Computed values

amorphous InGaZnO4 (cooled at 270 K/ps), O atom (bonded to 3 In and 1 Zn; 2.96 Å from the defect) at an O vacancy holding one H (charge +1; as H on metal; the missing O was bonded to 1 In and 3 Zn; nearest metals Zn at 1.9 Å, Zn at 2.3 Å, In at 2.6 Å, Zn at 2.9 Å and Ga at 3.2 Å) by HSE06 on r²SCAN geometries (remark: such values missed their lab check; a learned potential made the glass; includes a lasting rearrangement of the glass) -> ¹⁷O quadrupole coupling C_Q (eQV_zz/h) -2.23 MHz